DFT results

- monoclinic TaLi₃O₄ in P2/c, Li-site Zn (ZnLi) (site 3 of 3), 1/12 substitution: SCAN+rVV10 (remark: doubtful: it includes the strain energy of another functional's geometry) substitution energy E_sub 4.5 eV
- tetragonal Ru₄YP₂ in P4₂/mnm: DFT (r2SCAN) DOS within ~0.4 eV of EF 0.718 states/eV per atom
- rhombohedral Mn₂La₃Sb₃O₁₄ in R-3m, Mn-site In (InMn) (8-fold site), 1/4 substitution: DFT (r2SCAN) lattice constant a 7.584 Å, cell parameter along the c axis 17.91 Å, average bond length at the dopant site (2 nearest neighbors) 2.139 Å, ΔV_atom/V_atom 1.251 %
- LaOs2B2 in Fddd, P substituting for B, 1 in 12: DFT-PBEsol DOS within ~0.4 eV of EF 0.373 states/eV per atom
- tetragonal PtBaGe₃ (100) in I4mm, 6.8-Å-thick slab: BEEF-vdW calculated energy band gap 0.0 eV
- Cs2TlSb in Imm2, Si substituting for Sb, 1 in 9: DFT (r2SCAN) lattice constant a 4.658 Å, b-axis lattice constant 6.379 Å, cell parameter along the c axis 12.25 Å, average bond length at the dopant site (2 nearest neighbors) 2.670 Å, ΔV_atom/V_atom -0.862 %
- BaGeAs in P-6m2, (11-20) surface, 9.2 Å film: hybrid DFT (HSE06) WF 3.2 eV
- hexagonal Bi₃Au₃Ba in P6₃/m: WC DOS within ~0.4 eV of EF 0.374 states/eV per atom
- hexagonal MnSr₃N₃ (0001) in P6₃/m, 13.0-Å-thick slab: hybrid DFT (HSE06) total magnetic moment per atom 0.2 μB/atom
- chalcopyrite ZnSiP₂ in I-42d, Zn-site Hf (HfZn), 1/8 substitution: DFT (r2SCAN) highest spin moment of any atom 0.719 μ_B
- GaInN₂, slab model of the (100) surface, ~8 Å thick ({11-20} of the parent hexagonal lattice), outermost In replaced by Y: hybrid DFT (HSE06) electron affinity (EA) 2.3 eV
- orthorhombic SnPt₂Ca₂ (100) in Immm, 8.9-Å-thick slab: hybrid DFT (HSE06) (remark: doubtful: it includes the strain energy of another functional's geometry) surface energy 1.0 J/m2
- TiRhAs in F-43m: SevenNet-0 (machine-learned potential) polycrystalline longitudinal sound velocity 5.016 km s⁻¹, speed of sound (shear waves, polycrystal) 1.905 km s⁻¹, Debye temperature (elastic) 248.8 K
- orthorhombic Ga₃Au₄La₂Si in C222, Au-site Cd (CdAu) (site 1 of 3), 1/12 substitution: DFT-PBEsol (remark: doubtful: it relaxed to a cell whose proportions differ from the given one's by over 8%) DOS within ~0.4 eV of EF 0.481 states/eV per atom
- In2Al3N5 in C2, (100) surface, 7.3 Å film: HISS ionization energy 4.8 eV
- Zr5SnSb2 in C2/c, neutral Zr vacancy (site 1 of 3), 32-atom cell, from the pure elements: DFT-PBEsol E_f 1.9 eV